Computed values

| Formula | Symmetry | Case | Method | Remark | Result |
|---|---|---|---|---|---|
| Ti$_{2}$Mo$_{3}$Ni | P3m1 | at 2.5 GPa | PET-OMAD-S (machine-learned potential) | - | volume 14.7 Å³ per atom |
| MnFePtNi | Pmmm | - | LDA | - | net moment 0.00 μB per atom |
| LuTlTe2 | I4/mcm | - | r2SCAN | without LO-TO splitting | top optical phonon 164 cm⁻¹ |
| Ni$_{3}$Cu$_{3}$Sn$_{2}$ | Pmm2 | at 2 GPa | PBE | - | volume 13.5 Å³ per atom |
| GeTeO$_{4}$ | Cmmm | - | MACE-MPA-0+D3(BJ) (machine-learned potential) | - | volume 12.0 Å³ per atom |
| ordered Cd$_{0.5}$Zn$_{0.5}$S | P$\bar{4}$m2 | - | AM05+U | doubtful: it includes the strain energy of another functional's geometry | energy relative to the R3m structure -20.39 meV/atom |
| Ga$_{2}$NP | P3m1 | - | PET-MAD-S 1.6+D3(BJ) (machine-learned potential) | - | volume 15.3 Å³ per atom |
| MnFe$_{3}$Ge$_{8}$ | C222 | - | PBE | - | net moment 0.36 μB per atom |
| GeSSe | C2 | C2 order | RPBE | - | hole mass (harmonic mean over directions) 0.586 m_e |
| ZnGeCl6 | - | sheet | LDA | - | electron affinity 5.31 eV |
| TiTaC$_{2}$ | R3m | -1% biaxial strain in the (0001) plane | PBE | - | volume 13.5 Å³ per atom |
| PtTe | R$\bar{3}$m | - | rev-vdW-DF2 | - | energy of formation -0.31 eV per atom |
| Fe$_{5}$Co$_{6}$Pt | Pmmm | - | RPBE | - | net moment 1.95 μB per atom |
| ordered Hf$_{0.5}$Zr$_{0.5}$GeO$_{4}$ | Pmm2 | - | PBEsol | - | hole mass (harmonic mean over directions) 1.659 m_e |
| Li$_{2}$ScTa | Pmm2 | -0.75% uniaxial strain along [100] | vdW-DF2 | doubtful: the average over energy may be far from the value at the Fermi level itself, and can even change the other way | density of states within about 0.2 eV of the Fermi level 0.914 states/eV per atom |
| aluminum nitride | P6$_{3}$/mmc | - | LDA | - | mean electron mass 0.30 electron masses |